DFT results

r²SCAN+rVV10 gives CaNi$_3$ [R$\bar{3}$m] a magnetic moment per atom of 0.26 μB/atom.
r²SCANh predicts that BaAl$_4$Se$_7$ [Pc] has an E$_{form}$ of -1.34 eV per atom.
r²SCAN gives monoclinic ScOF a calculated bandgap energy of 5.05 eV.
Boltzmann equation in PET-MAD (on a structure that the potential relaxed and DFT didn't) gives Rb$_3$Lu$_3$Te$_2$S$_4$ [P$\bar{3}$m1] (temperature: 300) a phonon mean free path at which the normalized cumulative κ$_L$ reaches 0.5 (BTE with an MLFF, T = 300 K) of 16.9 nm.
optB86b-vdW gives TlLuF$_6$ [Amm2] a ρ of 8.65 g cm⁻³ and an energy relative to competing phases of 31 meV/atom.
HSE gives SrAg$_2$SiS$_4$ [I222] a calculated E$_g$ (direct) of 2.14 eV.
HSE gives Ca$_3$O(OH)$_4$ [P$\bar{3}$m1] a calculated E$_g$ (direct) of 5.62 eV.
GGA-PBE gives SmRu [Pm-3m] a shear modulus G of 40.9 GPa and a Young's modulus (Y) of 109 GPa.
r²SCAN gives Sc$_2$Mn$_3$Os [P6$_3$/mmc] a ρ of 7.61 g cm⁻³, an energy relative to competing phases of -26 meV/atom, an atomization energy per atom of 4.60 eV per atom and a density of states at the Fermi energy of 1.13 per eV per atom.
r²SCAN+U predicts that Ba$_2$VO$_2$(PO$_4$) [Cmcm] has a maximum local magnetic moment of 1.54 Bohr magnetons, a μ_0M_s of 0.00 T and a lowest energy among non-FM spin configurations, referenced to FM of -10 meV per magnetic atom.
GGA-PBE predicts that PtBeAl3 [P3m1] has a V/N of 15.2 Å³/atom.
r²SCAN predicts that CaEu$_2$F$_6$ [P$\bar{6}$2m] has a maximum local magnetic moment of 6.74 Bohr magnetons, a μ_0M_s of 1.33 T and a lowest energy among non-FM spin configurations, referenced to FM of 2 meV per magnetic atom.